We ran HSE06 on r2SCAN geometries on an O atom (bonded to 3 Ga; 2.84 Å from the defect) at an O vacancy (charge 0; the missing O was bonded to 2 Ga and 1 Zn; nearest metals Zn at 1.5 Å, Ga at 1.9 Å, Ga at 2.4 Å, Ga at 2.9 Å and Zn at 3.2 Å) in amorphous Ga-Zn mixed oxide with a molar Ga-to-Zn ratio of 1:2 (remark: such values missed their lab check; a learned potential made the glass; includes a lasting rearrangement of the glass) and found that its C_Q (e²qQ/h) of ¹⁷O is 6.38 MHz.

We ran LAK on r2SCAN geometries on an O atom (bonded to 2 In and 2 Ga; 2.76 Å from the defect) at an O vacancy holding one H (charge -1; as H on metal; the missing O was bonded to 3 In and 1 Zn; nearest metals In at 2.1 Å, In at 2.1 Å, In at 2.4 Å, Zn at 2.4 Å and Zn at 3.0 Å) in InGaZnO₄ with an amorphous structure (remark: such values missed their lab check; a learned potential made the glass; it may ionize in a larger cell; metals trap two of the electrons, and in HSE06 such forms are almost never as stable as charge +1) and found that its C_Q (e²qQ/h) of ¹⁷O is 3.02 MHz.

When an O atom (bonded to 3 In and 1 Ga; 3.02 Å from the defect) at an O vacancy holding two H (charge +2; as one H on metal and a hydroxyl; the missing O was bonded to 2 Ga and 1 Zn; nearest metals Ga at 1.8 Å, Zn at 1.9 Å, Ga at 2.8 Å, Ga at 3.2 Å and In at 3.5 Å) in amorphous In-Ga-Zn oxide (In:Ga:Zn = 10:1:1) is calculated with LAK on r2SCAN geometries (remark: such values missed their lab check; a learned potential made the glass), the C_Q (e²qQ/h) of ¹⁷O is -2.14 MHz.

When an O atom (bonded to 1 In and 3 Ga; to 1 In and 2 Ga without the defect; 2.33 Å from the defect) at interstitial H (charge -1; as H on metal; nearest metals Ga at 1.5 Å, Ga at 1.7 Å, Ga at 2.9 Å, In at 3.0 Å and In at 3.3 Å) in amorphous In-Ga mixed oxide with a molar In-to-Ga ratio of 1:1 is calculated with HSE06 on r2SCAN geometries (remark: such values missed their lab check; a learned potential made the glass; usually not the lowest form at this charge), the C_Q (e²qQ/h) of ¹⁷O is 5.31 MHz.